crystal; symmetry; case; theory; remark; result; observed
Cu4CdHgI8; #38; -; DFT-PBEsol; -; hole mass (harmonic mean over directions) 0.428 m_e; -
MgNi2O3; #12; -; DFT-PBEsol; doubtful; "hole mass (harmonic mean over directions) 2.107 m_e; largest spin moment on one atom 1.434 μB"; -
karrooite (MgTi2O5); Cmcm; +0.8% biaxial strain in the (010) plane; DFT (r2SCAN); doubtful; hole mass (harmonic mean over directions) 1.113 m_e; -
montroydite (mercury oxide); #62; under biaxial strain of -2.4% in the (010) plane, other dimensions fixed; DFT (LDA); doubtful: it relaxed to a cell whose proportions differ from the given one's by over 8%; "hole mass (harmonic mean over directions) 0.637 m_e; energy relative to the unstrained cell 13.90 meV/atom; mean in-plane stress, positive in tension -7.147 GPa"; -
Rb2SrCaAsP; #6; +3% axial strain in the [100] direction; TM; doubtful; hole mass (harmonic mean over directions) 1.179 m_e; -
LaTaN2O; #69; +3% axial strain in the [100] direction; DFT (r2SCAN); -; "hole mass (harmonic mean over directions) 2.274 m_e; energy relative to the unstrained cell 11.63 meV/atom; uniaxial stress, positive in tension 9.336 GPa"; -
15R-silicon carbide; #160; +0.8% axial strain in the [1-100] direction; DFT-PBEsol; -; "hole mass (harmonic mean over directions) 0.616 m_e; energy relative to the unstrained cell 0.939 meV/atom; uniaxial stress, positive in tension 3.688 GPa"; unstrained SiC (4H, P63mc): hole mass 1 m_e (density-of-states)
hexachlorobenzene (C6Cl6); -; -0.5% biaxial strain parallel to (100); HSE06+D3; doubtful; hole mass (harmonic mean over directions) 3.451 m_e; -
C2MgN2Se2; #14; -; r2SCAN+D3(BJ); -; hole mass (harmonic mean over directions) 1.371 m_e; -
gamma-TaNO; -; -0.8% biaxial strain parallel to (100); DFT (r2SCAN); doubtful; hole mass (harmonic mean over directions) 1.117 m_e; -
alpha-ruthenocene (C10H10Ru); -; sheared by +1.5% between the [100] and [001] axes; rVV10; -; "hole mass (harmonic mean over directions) 4.319 m_e; energy relative to the unstrained cell 0.064 meV/atom; shear stress 0.160 GPa"; -
SrBi2O4; #12; -; rev-vdW-DF2; doubtful; hole mass (harmonic mean over directions) 2.236 m_e; -
scandium oxyfluoride; #59; -; DFT-PBEsol; doubtful; hole mass (harmonic mean over directions) 1.453 m_e; -
AlGaS2Te; #25; sheared by +4.5% between the [100] and [001] axes; DFT (r2SCAN); -; "hole mass (harmonic mean over directions) 1.992 m_e; energy relative to the unstrained cell 3.964 meV/atom; shear stress 1.093 GPa"; -
Zn3STe2; #44; -; DFT-PBEsol; doubtful; hole mass (harmonic mean over directions) 0.213 m_e; -
anatase (titania); -; sheared by +1.5% between the [001] and [110] axes; DFT-PBEsol; doubtful; hole mass (harmonic mean over directions) 1.409 m_e; unstrained TiO2 (anatase, I41/amd): hole mass 0.8 m_e (298 K)
silicon dioxide; #182; -; MVS; doubtful; hole mass (harmonic mean over directions) 1.667 m_e; -
HfS2I2; #2; -; r2SCAN+D3(BJ); -; hole mass (harmonic mean over directions) 1.479 m_e; -
wadsleyite (Mg2SiO4); Imma; +3.6% biaxial strain in the (001) plane; DFT (r2SCAN); doubtful: two programs disagree under PBEsol; hole mass (harmonic mean over directions) 2.273 m_e; -
CaSbAsO6; #162; -; OFR2; doubtful; hole mass (harmonic mean over directions) 4.051 m_e; -
orthorhombic indium monosulfide; #58; -; DFT (r2SCAN); -; "hole mass (harmonic mean over directions) 0.530 m_e; shear modulus (Hill average) 20.04 GPa; Young's modulus (Hill average) 48.86 GPa; Poisson's ratio (Hill average) 0.219; longitudinal speed of sound in a polycrystal 3.353 km/s"; -
tin(II) selenide; -; sheet; DFT-PBEsol; doubtful; hole mass (harmonic mean over directions) 0.076 m_e; -
BaCaHf2O6; #225; -; hybrid DFT (HSE06); doubtful; hole mass (harmonic mean over directions) 1.233 m_e; -
RbInAs; #12; -; DFT-PBEsol; -; "hole mass (harmonic mean over directions) 0.807 m_e; shear modulus (Hill average) 9.08 GPa; Young's modulus (Hill average) 24.26 GPa; Poisson's ratio (Hill average) 0.336; longitudinal speed of sound in a polycrystal 2.798 km/s"; -
selenium trioxide; #63; -; r2SCAN+D3(BJ); doubtful; hole mass (harmonic mean over directions) 3.287 m_e; -
Sr2BiSbO6; R-3; at 12 GPa; DFT-PBEsol; -; hole mass (harmonic mean over directions) 1.127 m_e; -
AuAl3In2Se8; #81; -; DFT (r2SCAN); -; "hole mass (harmonic mean over directions) 0.983 m_e; median energy of the optical transitions 5.378 eV"; -
CdSnMg2O4; #25; -; LMBJ; -; hole mass (harmonic mean over directions) 2.586 m_e; -
Zr3TiO8; P-43m; -1.2% biaxial strain in the (001) plane; DFT (r2SCAN); doubtful; hole mass (harmonic mean over directions) 2.524 m_e; -
AgAlGeO4; I-4; -2.4% biaxial strain in the (001) plane; DFT (r2SCAN); -; "hole mass (harmonic mean over directions) 3.295 m_e; energy relative to the unstrained cell 4.886 meV/atom; mean in-plane stress, positive in tension -2.106 GPa"; -
Zn6S2Te3Se; #1; -; DFT-PBEsol; -; hole mass (harmonic mean over directions) 0.254 m_e; -
BeMg3S2Se2; #160; under biaxial strain of -2.25% in the (10-10) plane, other dimensions fixed; DFT-PBEsol; -; "hole mass (harmonic mean over directions) 0.560 m_e; energy relative to the unstrained cell 10.12 meV/atom; mean in-plane stress, positive in tension -3.389 GPa"; -